Computed values

- NaLa2(CO3)3F (P-6m2): DFT-r2SCAN formation energy -2.55 eV/atom
- AcCmO₃ (P3m1): DFT-r2SCAN formation energy -3.53 eV/atom
- CeIr4PtSi2 (Immm): DFT-r2SCAN formation energy -0.81 eV/atom
- InAlF4 (P-421m): r²SCAN+rVV10 formation energy -3.19 eV/atom